Computed values

amorphous In-Ga-Zn oxide (In:Ga:Zn = 5:1:6), In atom (with a share of the trapped electrons; neighbours O at 2.07, 2.17 and 2.18 Å; nearest metal In at 2.89 Å; 1.57 Å from the defect) at an O vacancy with one H 2.6 Å away (charge -1; as H on metal; the missing O was bonded to 2 In and 2 Zn; the metals nearest to the vacant site are In at 1.6 Å, In at 1.9 Å, Zn at 2.6 Å, Zn at 2.7 Å and Zn at 2.9 Å); HSE06 on r²SCAN geometries (remark: such values missed their lab check, which had only other elements; a learned potential made the glass; it may ionize in a larger cell; metals trap two of the electrons, and in HSE06 such forms are almost never as stable as charge +1); ¹¹⁵In C_Q -398 MHz; asymmetry ηQ of the quadrupole coupling tensor 0.72
alpha-aluminum(III) oxide, Ga atom occupying an Al lattice site paired with a La atom occupying an Al lattice site (GaAl–LaAl), charge -1, spin 1/2, about C1 symmetry, nucleus: O with 3 Al at 1.84 to 1.97 Å, 2.28 Å from the atom with the most spin; DD-PBE0 on HSE06 geometries (remark: this charge is never the stable one); ¹⁷O A_iso -46.7 MHz; anisotropic part b of the ¹⁷O hyperfine interaction (A∥ = a_iso + 2b) -5.08 MHz; ¹⁷O quadrupole coupling constant 2.96 MHz; site spin magnetisation (Voronoi-cell integration) 0.036 electrons
bare GaN(10-10) surface, ordered monolayer of the carboxylic acid C7HF5O2 (R-COOH → RCOO* + H*, R = pentafluorophenyl, H* on a surface anion), surface density 3.04 molecules per nm², 1 in each cell; r²SCAN+rVV10 on rev-vdW-DF2 geometries (remark: this kind of calculation missed its lab check; such changes were mostly too negative); change in work function after coating, taken as the vacuum-level step with band bending neglected -0.36 eV
amorphous In-Zn oxide (In:Zn = 1:3), H atom (neighbours In at 1.76 Å (which has 4 O); nearest O at 2.56 and 2.76 Å) at interstitial H (charge -1; as H on metal; nearest metals In at 1.8 Å, Zn at 2.5 Å, Zn at 2.6 Å, Zn at 2.7 Å and Zn at 3.2 Å); HSE06 on r²SCAN geometries (remark: such values missed their lab check, which had only other elements; a learned potential made the glass; usually not the lowest form at this charge); NQCC C_Q for ²H 0.055 MHz; asymmetry ηQ of the quadrupole coupling tensor 0.13